An O atom (bonded to H and C, and to La of the surface; donating an H bond to O) of intact adsorbed iPrOH on bare h-La2O3(0001) (coverage 0.83 per nm²) was studied in r²SCAN on r²SCAN+rVV10 geometries (remark: a little less sure, as it converged slowly), where its O Bader charge (core-hole state, incl. hole charge) equals -0.75 e and its gain in QTAIM electron population of the adsorbate due to the core hole (exaggerates the charge transfer) equals 0.17.
A surface O atom (bonded to 2 Zr, and to O of the adsorbate; 0.1 Å above the adsorbate-free surface's top heavy atom) beside intact adsorbed O3 on pristine monoclinic ZrO2(-111) (coverage 0.75 per nm²) was studied in r²SCAN on r²SCAN+rVV10 geometries, where its Bader effective charge of oxygen in the ground state equals -0.71 e.
Within r²SCAN on r²SCAN+rVV10 geometries, a surface O atom (bonded to Si, and to Hf of the adsorbate; 0.3 Å below the adsorbate-free surface's top heavy atom) beside the adsorbed product of the step O-HfCl3* + AcOH → O-HfCl2(OAc)* + HCl (earlier: HfCl4 binds at O-H and loses Cl as HCl) on α-cristobalite SiO2(101) surface with 4.9 single silanol groups per nm² (coverage 0.61 per nm²) (remark: the product may have lower forms) is found to have a Bader effective charge of oxygen in the ground state of -1.44 e and an O Bader charge (core-hole state, incl. hole charge) of -0.82 e.
Within r2SCAN, a Zr-for-Hf substitution neighboring interstitial N (Zr_Hf–N_i) in monoclinic hafnium(IV) oxide [P21/c] (charge -1, on the O site with 3 Hf at 2.04 to 2.14 Å) is found to have a QTAIM charge of a single O atom 2.7 Å away from the defect centre of -1.28 e, a QTAIM charge of a single O atom 3.0 Å away from the defect centre of -1.29 e, a QTAIM charge of a single Hf atom 3.0 Å away from the defect centre of 2.65 e, a QTAIM charge of a single O atom 3.1 Å away from the defect centre of -1.36 e, a QTAIM charge of a single O atom 3.3 Å away from the defect centre of -1.36 e and a mean Bader charge per atom for 2 O atoms lying 3.5 Å from the defect center of -1.35 e.
Within r2SCAN, a C-for-Al substitution neighboring a Ca-for-Al substitution (C_Al–Ca_Al) in α-aluminum(III) oxide [R-3c] (charge -2, atom: O with 1 C at 1.32 Å, 2 Al at 1.94 to 2.11 Å and 1 Ca at 2.14 Å, 1.3 Å from the defect) is found to have a ground-state partial charge on oxygen from Bader analysis of -1.44 e and a defect-induced change in the Bader charge on oxygen of 0.23 e.
A surface O atom (bonded to 3 Zn, and to Al of the adsorbate; 1.5 Å below the adsorbate-free surface's top heavy atom) beside the adsorbed product of the step O-H* + AlCl3 → O-AlCl2* + HCl on hydroxylated wurtzite ZnO(10-10) with 3.0 terminal OH, 3.0 bridging OH and 3.0 H2O per nm² (coverage 0.75 per nm²) was studied in r²SCAN on r²SCAN+rVV10 geometries (remark: the product may have lower forms), where its Bader effective charge of oxygen in the ground state equals -1.43 e and its O Bader charge (core-hole state, incl. hole charge) equals -0.88 e.
A Be-for-Ga substitution neighboring a Cl-for-O substitution (Be_Ga–Cl_O) in beta-gallium sesquioxide (charge 0, on the Ga site with 4 O at 1.84 to 1.87 Å and the O site with 3 Ga at 1.84 to 1.94 Å) was studied in r2SCAN, where its mean Bader charge per atom for 2 O atoms lying 3.9 Å from the defect center equals -1.31 e, its mean Bader charge per atom for 2 O atoms lying 4.0 Å from the defect center equals -1.30 e and its mean Bader charge per atom for 2 O atoms lying 5.0 Å from the defect center equals -1.31 e.